Computed values

## La₄GeSe₃ [I4/mmm, #139]
r2SCAN+rVV10 results
average interband dielectric loss factor ε″ over the 800–2500 nm band: 5.4